α-quartz SiO2 [P3221], Sc on Si's site, charge 0, spin 1/2, about C1 symmetry, nucleus: Si with 4 O at 1.60 to 1.63 Å, 4.17 Å from the atom with the most spin
functional: r2SCAN on HSE06 geometries
remark: HSE06, which gave the structure, may spread the hole too far
site spin magnetisation (Voronoi-cell integration): 0.000 electrons

c-silicon, niobium interstitial defect, charge +2, spin 3/2, about Td symmetry, nucleus: Si with 4 Si at 2.34 to 2.44 Å and 1 Nb at 2.49 Å, 2.49 Å from the atom with the most spin, mean of 4 alike
functional: r2SCAN on HSE06 geometries
remark: sensitive to the k-mesh
site spin magnetisation (Voronoi-cell integration): 0.061 electrons

3C-silicon carbide [#216], complex of a hydrogen interstitial defect and a carbon monovacancy, 3C polytype, charge 0, spin 1/2, about C2v symmetry, nucleus: Si with 4 C at 1.87 to 1.89 Å, 3.0 Å from the atom with the most spin, mean of 4 alike
functional: DD-PBE0 on HSE06 geometries
site spin magnetisation (Voronoi-cell integration): 0.010 electrons

beta-silicon nitride, nitrogen-site oxygen, charge -2, spin 1/2, on the N site with 3 Si at a mean 1.74 Å, about C1 symmetry, nucleus: Si with 4 N at 1.73 to 1.74 Å, 3.1 Å from the atom with the most spin
functional: HSE06 hybrid DFT
remark: this charge is never the stable one
site spin magnetisation (Voronoi-cell integration): 0.016 electrons
s contribution to the site's PAW-sphere spin magnetisation: 0.006 electrons
atomic p spin population ρ_p (PAW sphere): 0.008 electrons
N_d↑ − N_d↓ in the atom's PAW sphere: 0.001 electrons

zinc-blende SiGe [#216], copper interstitial defect, an ordered alloy, charge 0, spin 1/2, about Td symmetry, nucleus: Ge with 4 Si at 2.40 to 2.41 Å, 4.86 Å from the atom with the most spin, mean of 4 alike
functional: PBEsol on HSE06 geometries
remark: probably depends on the cell's size
site spin magnetisation (Voronoi-cell integration): 0.021 electrons

monoclinic HfO2 [P21/c], S on O's site, charge -1, spin 1/2, on the O site with 3 Hf at a mean 2.08 Å, about C1 symmetry, nucleus: Hf with 7 O at 2.06 to 2.27 Å, 3.13 Å from the atom with the most spin
functional: HSE06 hybrid DFT
site spin magnetisation (Voronoi-cell integration): 0.174 electrons
s contribution to the site's PAW-sphere spin magnetisation: 0.001 electrons
atomic p spin population ρ_p (PAW sphere): 0.003 electrons
N_d↑ − N_d↓ in the atom's PAW sphere: 0.150 electrons

rutile stannic oxide [#136], tin monovacancy, charge -1, spin 1/2, about C1 symmetry, nucleus: Sn with 6 O at 2.00 to 2.26 Å, 3.07 Å from the atom with the most spin
functional: r2SCAN on HSE06 geometries
remark: the state is in doubt
site spin magnetisation (Voronoi-cell integration): -0.001 electrons